Computed values

CrO3V (P1, triclinic) by r²SCAN+U => Pugh ratio (K/G) 2.22, longitudinal sound velocity 8.50 km/s, transverse speed of sound 4.51 km/s, vm 5.04 km/s, ΘD 698 K, minimum lattice thermal conductivity κ_min 2.1 W/(m·K)